Computed values

HSE06 gives a S substitutional on As (S_As) in chalcopyrite BeSiAs₂ [I-42d] (1/16 substitution) a calculated maximum gap around the Fermi energy of 1.422 eV and a calculated energy gap between occupied and unoccupied states of 0.000 eV.
HSE06 gives the (110) surface of ScInN2 [P4/mmm] (9.1 Å film) a calculated band gap Eg of 0.96 eV.
PET-OMAD-S (machine-learned potential) gives the (10-10) surface of wurtzite GaAs [P63mc] (3.5 Å film) a surface energy γ of 0.51 J/m². Experimentally, GaAs (zinc-blende, F-43m) has a surface energy of 0.86 J/m² ((110) face).
PBE predicts that the (100) surface of CoAgAl [I4mm] (7.3 Å film) has a D(E) averaged from about 0.2 eV below to about 0.2 eV above EF of 1.034 states/eV per atom.
r2SCAN+D3(BJ) gives trigonal In₃NAs₂ [P3m1] a D(E) averaged from about 0.2 eV below to about 0.2 eV above EF of 0.112 states/eV per atom.
MS2 predicts that a neutral Na self-interstitial (Naᵢ) in monoclinic NaCsH₂O₂ [Pm] (supercell of 48 atoms) (remark: doubtful: the moment doesn't fit the electron count, so bands are partly filled on this k-mesh) has a net spin magnetic moment per cell of 0.515 Bohr magnetons and a maximum site-projected spin moment of 0.018 Bohr magnetons.
LDA gives a (11-20) slab of trigonal SnSi₃ [P3m1] (10.0 Å thick hydrogen-passivated film) a conduction band minimum below the vacuum level of 3.63 eV.
PBE gives the (010) surface of NaMnH4 [Cmmm] (6.8 Å film) a magnetization M of 0.47 μB per atom.
revTPSS gives a neutral Ag vacancy in AgY [Pm-3m] (32-atom cell, Y-rich) (remark: doubtful: it includes the strain energy of another functional's geometry) a ΔEf of 0.91 eV.
r2SCAN+D3(BJ) predicts that monoclinic Al₃Ga₄InAs₈ [Pm] (remark: doubtful: it includes the strain energy of another functional's geometry) has an E_form of -0.48 eV/atom.
PBEsol gives a 2D sheet of SnGePBr a mean NN distance of 2.575 angstrom, a thickness excluding van der Waals radii of 8.900 angstrom, an a-axis lattice constant of 3.824 angstrom, a cell length b of 4.486 angstrom and an average distance from Br to its 2 nearest neighbors of 2.840 angstrom.
r2SCAN gives a (10-11) slab of trigonal Cd₂BaP₂ [P-3m1] (3.4 Å thick) a conduction band minimum below the vacuum level of 2.39 eV.
PBE gives monoclinic ZnCdO₂ [Cm] an a-axis lattice constant of 11.39 angstrom, a cell length b of 3.415 angstrom, a lattice parameter c of 6.029 angstrom, a mass density of 6.028 g/cm³, a mean NN distance of 2.053 angstrom and a β (conventional cell) of 99.71 deg.
PBE+rVV10L gives a film with its surfaces parallel to the (100) planes of AlMnGe (~10 Å thick, outermost Mn replaced by Cr) a magnetization M of 0.75 μB per atom.
PBEsol gives a 2D sheet of Zr₂Hf₂Se₃S₅ a conduction band minimum below the vacuum level of 5.26 eV.
SevenNet-0 (machine-learned potential) gives orthorhombic Al₃P₂As [Imm2] (remark: without LO-TO splitting) a highest phonon wavenumber at q = 0 (without LO–TO splitting) of 401 cm⁻¹.
LDA gives a neutral Si vacancy defect (Vac_Si) (next to 3 C) in trigonal CSi₃ [P3m1] (supercell of 36 atoms) a D(E) averaged from about 0.4 eV below to about 0.4 eV above EF of 0.163 states/eV per atom.
r2SCAN+D3(BJ) gives Br substituting for Te in HfSiTe [P4/nmm] (1 in 8) a substitutional energy of -0.66 eV.
r2SCAN predicts that a (11-20) slab of rhombohedral AlSc₃N₄ [R-3m] (7.8 Å thick) has a VBM depth below vacuum of 3.48 eV.
PBEsol predicts that tetragonal Cd₂SiGeAs₄ [I-4] has a cell volume per atom of 24.3 Å³ per atom.
vdW-DF-C09 predicts that Cd3In [Pm-3m] has a D(E) averaged from about 0.4 eV below to about 0.4 eV above EF of 0.339 states/eV per atom.
SevenNet-l3i5 (machine-learned potential) gives a (110) slab of tetragonal AlTa [P4/mmm] (6.0 Å thick) a surface energy γ of 2.00 J/m².
PBEsol gives Sn substituting for Ge (6-fold site) in γ-Ge3N4 [Fd-3m] (1 in 12) an a-axis lattice constant of 8.317 angstrom, a mean dopant–neighbour distance over the 6 closest atoms of 2.110 angstrom and a volume change per atom of 2.520 %.
LDA predicts that a 2D sheet of ZrHf₂S₅Te has a conduction band minimum below the vacuum level of 5.33 eV.